Simulation summary

| Compound | Space group | Case | Method | Remark | Result |
|---|---|---|---|---|---|
| Mg$_4$IrPtAl$_2$ | P$\bar{6}$m2, hexagonal | at 6 GPa | WC | - | mean atomic volume 16.6 Å³/atom |
| FeCoSi | Pnma, orthorhombic | -1.2% biaxial strain in the (010) plane | N12 | - | near-Fermi-level density of states (DOS, window half-width ≈ 0.4 eV) 1.204 states/eV per atom; spin polarization near E$_F$ -10.46 %; maximum site-projected spin moment 0.398 μB |
| Nb$_2$FeIr | P4/mmm, tetragonal | - | MACE-MPA-0 (machine-learned potential) | - | single-crystal elastic constant C44 42.68 GPa; Poisson's ratio from the Hill-averaged bulk and shear moduli 0.412; isotropic aggregate V$_P$ 4.349 km/s; speed of sound (shear waves, polycrystal) 1.679 km/s; Θ$_D$ (elastic) 227.2 K |
| CsF | Fm$\bar{3}$m, cubic | on the lattice of TlF | LDA | - | harmonic average of the effective mass of holes over crystal directions 1.160 m_e |
| In4GaP4As | I-4m2 | - | HSE | - | calculated E$_g$^dir 1.351 eV |
| Mo$_3$B$_4$ | Immm, orthorhombic | - | r2SCAN-L | doubtful: it includes the strain energy of another functional's geometry | formation energy -0.38 eV atom⁻¹ |
| CuRhI6 | C2/m | - | LDA | - | near-Fermi-level density of states (DOS, window half-width ≈ 0.2 eV) 0.794 states/eV per atom |
| MnP-type NiSi | - | - | OFR2 | - | near-Fermi-level density of states (DOS, window half-width ≈ 0.2 eV) 0.276 states/eV per atom |